When the (001) surface of Ca3InGa [Cmcm] (10.5 Å film) is calculated with HSE06 hybrid DFT (remark: doubtful: it includes the strain energy of another functional's geometry), the surface energy γ is 0.62 J m⁻².
We ran GGA-PBEsol on substitutional P on the B site in CrB-type BNb (on 1 of 14 sublattice sites) and found that its substitution energy is 0.54 eV.
We ran GGA-PBEsol on the (110) surface of FePt4 [I4/m] (8.7 Å film) and found that its electron work function is 5.28 eV.
We ran r2SCAN meta-GGA on a neutral Y-on-Bi antisite in Y4Bi3 [I-43d] (28-atom cell) and found that its average outward displacement of the defect's nearest neighbors is 0.068 angstrom and its max. displacement of host atoms is 0.097 angstrom.
When a neutral O-site vacancy in F5H2K2MnO [P21/m] (supercell size: 44 atoms) is calculated with GGA-PBEsol (remark: not the ground state), the total magnetization of the cell is 16 μ_B and the largest atomic spin magnetic moment is 3.329 μ_B.
We ran r²SCAN+D3(BJ) on Te substituting for P in MgCuPI [Pmm2] (25% Te) and found that its N(E) within ~0.4 eV of EF is 0.331 states/eV per atom.
We ran r²SCAN+SOC on a (100)-oriented surface of AlMo [P4/nmm] (d_slab = 9.6 Å) and found that its electron work function is 4.03 eV.
We ran DFT-LDA on a (11-20)-oriented surface of NiP2Si [P3m1] (d_slab = 8.6 Å) (remark: doubtful: it includes the strain energy of another functional's geometry) and found that its surface energy γ is 1.01 J m⁻².
When Ag4Pt5 [I4/mmm] is calculated with PET-OMAD-S (machine-learned potential), the cell volume per atom is 15.6 Å³ per atom.
We ran GGA-PBEsol on substitutional Cu on the Ir site (site 2 of 5) in Ir5Ru9 [P3m1] (20% Cu doping) and found that its N(E) within ~0.4 eV of EF is 0.847 states/eV per atom.
We ran GGA-PBEsol on substitutional Y on the Ba site in Ba4LiO12Sb3 [Im-3m] (on 1 of 8 sublattice sites) and found that its substitution energy is -0.08 eV.
We ran HSE06 hybrid DFT on substitutional Pt on the Cu site in CCoCuLa2 [P4/mmm] (on 1 of 6 sublattice sites) and found that its substitution energy is -1.91 eV.
We ran HSE06 hybrid DFT on C2NbSc [P63/mmc] (remark: doubtful: it includes the strain energy of another functional's geometry) and found that its E_form is -0.63 eV atom⁻¹.
When Cu substituting for Ni in TiRh2Ni [P4/mmm] (1 in 8) is calculated with r²SCAN+rVV10, the substitution energy is 0.22 eV.
We ran PET-OMat-S (machine-learned potential) on substitutional Cr on the Au site in blue gold (AuIn2) (on 1 of 8 sublattice sites) and found that its substitution energy is 1.57 eV.
When BaMg2S3 [Immm] is calculated with GAM, the average electron effective mass is 0.49 m_0.